| Crystal | Symmetry | Theory | Atomic volume [A^3/atom] |
|---|---|---|---|
| ScZr3Ru4 | R-3m | DFT (PBEsol) | 16.6 |